DFT results

formula	symmetry	case	method	remark	substitution energy E_sub [eV]
MnFeCo3Ni3	Pmmm	Cu substituting for Mn, 1 in 4	DFT-PBEsol	doubtful: it relaxed to a cell whose proportions differ from the given one's by over 8%	0.50
TaMo₃C₂N₂	P6̄m2	B-on-C substitution, 1 in every 8 substituted	DFT-r2SCAN	-	0.35
β-PbO	Pbcm	Re substituting for Pb, 1 in 16	DFT-PBEsol	doubtful: it includes the strain energy of another functional's geometry	2.45
ordered Sn₀.₁Si₀.₉	Cm	In-on-Si substitution (site 4 of 5), 1 in every 45 substituted	PET-OMAD-S (machine-learned potential)	-	0.77
VNb₂TaO₈	P2/m	Sc-on-Nb substitution, 1 in every 4 substituted	r2SCAN+rVV10	doubtful: it includes the strain energy of another functional's geometry	-3.47
Rh3Cu	I4/mmm	Ag substituting for Cu, 1 in 8	DFT-r2SCAN	-	0.93
TiCu₂Ga	Fm3̄m	Zn-on-Cu substitution, 1 in every 16 substituted	DFT-HSE06	doubtful: it includes the strain energy of another functional's geometry	0.55
SiP2O7	P21/c	Bi substituting for Si, 1 in 4	BLYP	doubtful: it includes the strain energy of another functional's geometry	6.83
hexagonal WSi2	P6222	Li substituting for W, 1 in 9	BLYP	doubtful: it includes the strain energy of another functional's geometry	0.32
Ga₂AlP₃	Pm	Si-on-Al substitution (site 1 of 2), 1 in every 4 substituted	DFT (LDA)	doubtful: it includes the strain energy of another functional's geometry	1.60
tellurium trioxide (TeO₃)	R3̄c	Be-on-Te substitution, 1 in every 8 substituted	MACE-MPA-0 (machine-learned potential)	-	4.17
monoclinic Ba₂BiSbO₆	-	Ge-on-Bi substitution, 1 in every 4 substituted	DFT-PBEsol	-	0.61
ordered Mg₀.₅Zn₀.₅Se	Cm	Cd-on-Zn substitution (site 1 of 4), 1 in every 8 substituted	DFT-PBEsol	-	0.21
Zn2SeTe	Pmm2	P substituting for Se (site 2 of 2), 1 in 6	SCAN+rVV10	doubtful: it includes the strain energy of another functional's geometry	1.71
Mg₂AgF₅	Cmcm	Cl-on-F substitution (site 3 of 3), 1 in every 30 substituted	DFT-PBEsol	-	2.20
Zr2Zn3Ga3	Pmmm	Ge substituting for Ga (next to 2 Ga, 6 Zn and 4 Zr), 1 in 12	DFT-HSE06	-	0.22